Calculated properties

At the HSE06 level, Mg on Hf's site next to Sr on Hf's site in HfZrO4 (Pc) (polar orthorhombic phase, Hf and Zr in alternate (001) planes, charge -1, spin 1/2, about C1 symmetry, nucleus: Sr with 7 O at 2.32 to 2.49 Å, part of the defect, 3.2 Å from the atom with the most spin) (remark: this charge is never the stable one; the isotropic part lacks core polarization) shows a strontium-87 Fermi-contact hyperfine coupling of -9.26 MHz and an axial hyperfine constant b(⁸⁷Sr) (with A∥ = a + 2b) of -3.43 MHz.
At the DD-PBE0 on HSE06 geometries level, Nb on Zr's site next to Sr on Zr's site in monoclinic ZrO2 (P21/c) (charge -2, spin 1/2, about C1 symmetry, nucleus: Sr with 7 O at 2.29 to 2.48 Å, part of the defect, 3.34 Å from the atom with the most spin) (remark: the isotropic part lacks core polarization) shows a strontium-87 Fermi-contact hyperfine coupling of -0.29 MHz and an axial hyperfine constant b(⁸⁷Sr) (with A∥ = a + 2b) of -0.12 MHz.
At the PBEsol on HSE06 geometries level, a Sr atom occupying a Hf lattice site paired with an O vacancy in monoclinic HfO2 (charge +1, spin 1/2, on the O site with 3 Hf at a mean 2.08 Å, about C1 symmetry, nucleus: Sr with 7 O at 2.29 to 3.08 Å, part of the defect, 2.34 Å from the atom with the most spin) (remark: this charge is never the stable one; the isotropic part lacks core polarization) shows a strontium-87 Fermi-contact hyperfine coupling of -5.82 MHz and an axial hyperfine constant b(⁸⁷Sr) (with A∥ = a + 2b) of -4.11 MHz.
At the HSE06 level, a Sr atom occupying a Ga lattice site in beta-Ga2O3 (charge +1, spin 1, on the Ga site with 6 O at a mean 2.00 Å, about Cs symmetry, nucleus: Sr with 7 O at 2.25 to 2.87 Å, part of the defect, 2.39 Å from the atom with the most spin) (remark: a lower, rearranged state exists; the isotropic part lacks core polarization) shows a strontium-87 Fermi-contact hyperfine coupling of -6.11 MHz and an axial hyperfine constant b(⁸⁷Sr) (with A∥ = a + 2b) of -2.44 MHz.